| formula | symmetry | system | theory | remark | result |
|---|---|---|---|---|---|
| Cs2Ni3S4 (cesium nickel sulfide) | P63/mmc | sulfur vacancy defect (v_S), site 4e at 0 0 0.15 | r2SCAN+rVV10 with HSE06 band edges | - | number of unpaired electrons in the +1 charge state 1; number of unpaired electrons in the 0 charge state 0.00; number of unpaired electrons in the -1 charge state 1 |
| MgCdO2 (magnesium cadmium oxide) | R-3m | interstitial cadmium (Cd_i) | DD-RSH-CAM | further charges may be stable | E(2+/0) - E_VBM 3.28 eV; E_CBM - E(2+/0) 0.76 eV |
| C | Fd-3m | Ir on C's site | r2SCAN with HSE06 band edges | - | 300 K emission peak width (FWHM) for capture of a VBM hole by the 0 charge state 0.40 eV |
| 2H-Se2W | - | oxygen-on-selenium substitution neighboring a rhenium-on-tungsten substitution (O_Se–Re_W) | DFT-r2SCAN | - | E(+/0) - E_VBM 0.80 eV; acceptor ionization energy (0/−) 1.22 eV |
| Mg4SSe3 | Pmn21 | fluorine-on-sulfur substitution (F_S) | r2SCAN+rVV10 with HSE06 band edges | - | ZPL energy for hole capture by the 0 charge state 2.93 eV; Franck–Condon relaxation energy on hole trapping by the 0 charge state 0.92 eV; average phonon energy for hole capture in charge state 0 30 meV; lower bound on the Huang–Rhys factor S for hole capture in charge state 0 30.6; classical barrier for nonradiative hole capture in charge state 0 1.09 eV; luminescence band maximum for radiative capture of a hole by the defect with charge 0 2.01 eV |
| AsHgInSe | R3m | lithium-on-mercury substitution (Li_Hg), in the growth that favours it most | r2SCAN+rVV10 with HSE06 band edges | - | ΔEf(q = 0) with the Fermi energy at the VBM 1.14 eV; ΔEf(q = -1) with the Fermi energy at the VBM 1.16 eV |
| (201) beta-LaS2 surface | - | S termination above S and 2 S, from the bulk band edges | DFT-HSE06 | - | CBM depth below vacuum 3.76 eV |
| (011) F3IO surface | P212121 | F termination above F and F, from the bulk band edges | r2SCAN+rVV10 | - | IP 8.40 eV |